{"compound": "ordered Mg0.5Cd0.5Se", "space_group": "P3m1, #156", "system": "neutral V_Mg, supercell of 36 atoms", "method": "DFT-HSE06", "theoretical largest eigenvalue gap in the neighborhood of the Fermi level [eV]": 1.929, "theoretical gap between the highest occupied and lowest unoccupied levels [eV]": 0.243, "largest on-site spin moment [Bohr magnetons]": 0.248}
{"compound": "Cu", "system": "film, in (0001) orientation,, approx. thickness 15 Å, Ag instead of the outermost Cu", "method": "DFT-PBE", "work function [eV]": 4.58}
{"compound": "alpha-TeO2", "space_group": "P41212", "system": "(001) surface, 7.4 Å film", "method": "DFT-PBE", "remark": "doubtful: it includes the strain energy of another functional's geometry", "surface formation energy [J/m2]": 0.39}
{"compound": "Co2FeNi5", "space_group": "Pm, #6", "method": "DFT-PBE", "DOS near EF (about ±0.4 eV) [states/eV per atom]": 1.090, "spin polarisation of the electronic states near the Fermi level [%]": -63.24, "largest on-site spin moment [Bohr magnetons]": 2.627}
{"compound": "ordered Cd0.6Zn0.4S0.6Se0.4(11-20) slab", "space_group": "R3m, #160", "system": "4.1 Å thick", "method": "SCAN", "remark": "doubtful: it includes the strain energy of another functional's geometry", "surface formation energy [J/m2]": 0.37}
{"compound": "Br2ClIn4N3", "space_group": "Cm, #8", "method": "revPBE", "remark": "doubtful: the gap is so narrow that the bands may be crossed or inverted", "theoretical VBM–CBM gap [eV]": 0.10}
{"compound": "CoFe5Ni4(1 1 0) slab", "space_group": "P2/m, #10", "system": "8.5 Å thick", "method": "DFT-PBEsol", "work function [eV]": 4.60}
{"compound": "RuS2(1 0 0) slab", "space_group": "Pnnm, #58", "system": "4.5 Å thick", "method": "PET-OMat-S+D3(BJ) (machine-learned potential)", "surface formation energy [J/m2]": 2.03}